First-principles data

We ran r2SCAN on cerium dioxide (#225) (C1 (fluorite) structure, fully relaxed tensile deformation in the [111] direction) and found that its shortest Ce–O bond length at peak stress among bonds present in the unstrained crystal is 2.31 Å, its d<sub>max</sub>(Ce–O) at peak stress over pairs that are neighbors at zero strain is 2.74 Å, its d<sub>min</sub>(O–O) at peak stress (neighbor pairs of the unstrained lattice) is 2.76 Å and its longest O–O bond length at peak stress (bonds as defined in the unstrained crystal) is 2.84 Å.
We ran r2SCAN on a B interstitial defect in titanium monosilicide (#62) (most favorable position, B surrounded by 2 Si and 4 Ti atoms) (remark: rough, from a coarse k-mesh) and found that its defect relaxation volume is 7.0 Å^3.
When an O atom (bonded to 3 In and 1 Zn at 1.94 to 2.34 Å) in amorphous InGaZnO4 (defect-free, quenched sample 7) is calculated with r2SCAN with semicore states (remark: such values missed their lab check; a learned potential made the glass; the sign means little, as η is near 1), the ¹⁷O quadrupolar coupling constant C_Q is -2.47 MHz.
We ran ωB97M-V without VV10//ωB97X-D3(BJ) on gaseous TaF4(NH2) (name: amidotetrafluorotantalum) (remark: not checked against measurements) and found that its static electronic polarizability (α<sub>xx</sub> + α<sub>yy</sub> + α<sub>zz</sub>)/3 is 7.34 Å^3.
We ran PBE0-D3(BJ)//ωB97X-D3(BJ) on the gas-phase dissociative electron attachment e⁻ + HfHF3 → HfF3 + H⁻ (remark: not checked against measurements) and found that its thermochemical threshold at 0 K is 2.68 eV.
When a vacancy of Si in zinc-blende SiGe (F-43m) (an ordered alloy, net spin 2 μB at charge -2 and 1 μB at charge -3) is calculated with DD-r2SCAN (remark: the spin is unsure; such values missed their lab check), the emission FWHM at 0 K for hole capture in charge state -3 is 0.09 eV.
We ran PBEsol+SOC + Landauer transport on the Σ55 (9-52)[11-2] symmetric tilt grain boundary in bcc Ta (remark: the same calculation in r2SCAN missed its lab check; may depend on the cell's size) and found that its RA product is 1.09 fΩ m², its average electron reflection coefficient is 65.8 % and its area-normalized Landauer conductance is 0.6050 ×10¹⁵ S/m².
We ran r2SCAN on H interstitial at the (0001) I1 stacking fault in aluminum nitride (#186) (charge state +1) and found that its Bader charge on H at the most stable fault site is 0.39 e, its d<sub>NN</sub>(H), lowest-energy fault site is 1.036 Å, its Bader charge on H in the bulk-like region far from the fault is 0.22 e and its H nearest-neighbour distance far from the fault plane is 1.009 Å.
When the reaction O-H* + Ru(acac)3 → O-Ru(acac)2* + Hacac (Ru(acac)3 = tris(acetylacetonato)ruthenium) at a full inhibitor layer of (dimethylamino)trimethylsilane (bound by SiMe3(NMe2) + H* → SiC3H9* + C2H7N; 2.8 per nm²) on amorphous SiO<sub>2</sub> surface bearing 4.1 OH groups per nm² (1.45 nm² supercell, gas pressure 10 Pa) is calculated with transition-state theory on optB88-vdW//r2SCAN+rVV10 (remark: not checked against measurements; crowded by its periodic images; from a constrained structure, not a true saddle; one patch of a glass that a learned potential made; the final products' energy is unknown; the slab has a lower form; with estimated vibrations), the log10(r<sub>net</sub> / s⁻¹) per site at 150 °C, competing reactions neglected is -36.9, the log10(r<sub>net</sub> / s⁻¹) per site at 250 °C, competing reactions neglected is -30.8 and the log10(r<sub>net</sub> / s⁻¹) per site at 350 °C, competing reactions neglected is -26.6.
We ran HSE06-D3(BJ)//r2SCAN+rVV10 on the reaction O-AlMe2* + O3 → O-AlMe(CH2-OOOH)* (oxidant's insertion; following O-H* + AlMe3 → O-AlMe2* + CH4; the grafted Al is bonded to one O and one OH of the surface) on hydroxylated α-Al2O3(0001), with 15.3 bridging OH per nm² (1.37 nm² cell) (remark: not checked against measurements) and found that its E(product, best site found) − E(separated reactants) is -2.53 eV.
When Si vacancy in Ru2Si (Pnma) is calculated with RPBE (remark: the same calculation in r2SCAN missed its lab check on diffusion in compounds; its lowest form is Ru vacancy plus Ru on Si's site), the activated-state energy for defect transport in the b direction, measured from the unreconstructed structure is 1.40 eV, the c-axis migration barrier is 2.59 eV, the activation energy for diffusion along c (formation + migration), stoichiometric crystal at 300 °C is 4.71 eV, the migration barrier along the c axis relative to the lowest metastable state on the path is 2.28 eV and the E<sub>TS</sub> for migration along [001], with the unreconstructed defect as the energy zero is 2.11 eV.
When Si<sub>2</sub>H<sub>6</sub> adsorbed on TiN(111) with O occupying all sites of the next N layer (coverage 1.08 × 10¹⁴ cm⁻², molecular state) is calculated with r2SCAN+rVV10 (remark: an idealized termination; at best metastable, as a reacted form is lower in r2SCAN+rVV10; some Bader basins are ill defined), the Q<sub>Bader</sub>(adsorbate), net is 0.02 e.
We ran r2SCAN+rVV10 on wurtzite AlN containing 8.33 at.% gadolinium relative to total cations (Al<sub>44</sub>Gd<sub>4</sub>N<sub>48</sub> SQS (one configuration), (0001) film strained biaxially by +3%, homogeneous +P to -P or reverse switching through the layered hexagonal structure) (remark: this method missed its lab check; real films switch at far lower fields) and found that its intrinsic E<sub>c</sub> from the steepest slope of the path (forward) is 23.5 MV/cm and its E<sub>c</sub> (intrinsic, max. path slope, backward) is 23.4 MV/cm.
When gaseous Cu(OEt) is calculated with PBE0-D3(BJ), the central-atom-to-ligand Cu-O distance is 1.771 Å, the central Cu atomic charge from intrinsic atomic orbitals is 0.59 e and the net Bader charge on the Cu center is 0.56 e.
When the reaction [C11H19O2]* + MoO2Cl2 → Cl* + [C11H19O2]MoO2Cl at a full inhibitor layer of 2,2,6,6-tetramethyl-3,5-heptanedione (enol) (bound by Hthd + NH2* → C11H19O2* + NH3; 1.7 per nm²), less one molecule per cell, on amorphous Si3N4 with 4.3 NH2 and 4.3 NH per nm² (1.16 nm² cell) is calculated with r2SCAN+rVV10 (remark: one patch of a glass that a learned potential made; the reference layer relaxed to a lower form; the slab has a lower form), the Bader partial charge on the reacting Si atom in the transition-state structure is 3.11 e, the Bader partial charge on the reacting O atom in the transition-state structure is -1.32 e, the Bader partial charge on the reacting Mo atom in the transition-state structure is 2.56 e and the Bader partial charge on the reacting Cl atom in the transition-state structure is -0.70 e.
When tantalum at the coincidence-lattice interface between Ru(0001) and the O-terminated (0001) face of α-quartz SiO<sub>2</sub> (substitutional at the Ru site under greatest compression, 0.82 nm² per solute, 13:4 supercell matching, rotation 13.9°, in-plane strain in SiO<sub>2</sub> of -0.9% and -0.9%) is calculated with r2SCAN (remark: not checked against measurements; an idealized interface, with no sites tried inside the SiO2; a lower, rearranged form isn't counted), the E<sub>seg</sub> relative to a substitutional site in bulk Ru (negative if bound) is -1.85 eV.